Simulation summary

ScI3 (R-3, No. 148), +1.5% equibiaxial strain in (0001) | HSE06+D3 | lowest zone-center optical phonon frequency (negative if imaginary): 39.02 cm^-1
TaMo (C2/m, No. 12) | EAM (force field) | average volume per atom: 16.7 Å³/atom
SrZrPd2 (P4/mmm), -1.5% biaxial strain in the (001) plane | rMS-RPBEl | theoretical bandgap: 0.00 eV
BaNi2P2 (I4/mmm) | PBEsol+DMFT | largest screened d-shell local moment in the paramagnetic phase: 0.058 Bohr magnetons | instantaneous d-shell moment (maximum over sites): 1.010 Bohr magnetons | m*/m_band: 1.182
ordered ZnS0.25Se0.25Te0.5 (P-42m, No. 111) | r2SCAN | lowest zone-center optical phonon frequency (negative if imaginary): 64.02 cm^-1 | κ_l,avg (300 K): 11.18 W m⁻¹ K⁻¹ | κ_lat ⊥ c at 300 K: 11.30 W m⁻¹ K⁻¹ | c-axis lattice thermal conductivity at 300 K: 10.94 W m⁻¹ K⁻¹ | average κ_L at 300 K (isotopically pure): 11.60 W m⁻¹ K⁻¹
ZnIn2PbCl6 (R3, No. 146) | PET-MAD-S 1.6 (machine-learned potential) | formation energy from the elements: -1.17 eV atom⁻¹
In2GaN2As (P3m1), +4.5% shear strain between [1-100] and [11-20] | r2SCAN | nearest-neighbor distance averaged over all atoms: 2.130 Å | shortest In–X distance (X in the first shell): 2.168 Å | largest In–ligand distance in the first coordination shell: 2.242 Å
CdSc3N (Pm-3m, No. 221) | PBEsol | average volume per atom: 17.2 Å³/atom
Ca2PtO4 (Pbam, No. 55) | revM11 | theoretical lowest direct bandgap: 8.773 eV
Ti2TaCd (Fm-3m, No. 225) | MS-B86bl | DOS within ~0.2 eV of E_F: 1.177 states/eV per atom | average v_F: 2.702 10⁵ m/s
In3GaAl2As6 (P-4m2, No. 115) | GW (G0W0@PBEsol) | theoretical bandgap: 1.03 eV
ordered CaMgSn0.5Ge0.5 (Imma, No. 74) | PBEsol | incompressibility: 45 GPa
Sc4TiVNi6 (C2/m, No. 12) | PET-OMAD-S (machine-learned potential) (remark: without LO-TO splitting) | top zone-centre optical mode: 285 cm^-1
Hf2SiN (P63/mmc, No. 194) | r2SCAN | lowest zone-center optical phonon frequency (negative if imaginary): 69.06 cm^-1
Ga2SbBi (I-42d, No. 122) | HSE06 | theoretical bandgap: 0.00 eV
PtAu (P4/nmm, No. 129), 4:4 superlattice | HSEsol | theoretical bandgap: 0.00 eV [experimental value: Au0.5Pt0.5 (alloy): band gap 0 eV (metallic, no gap)]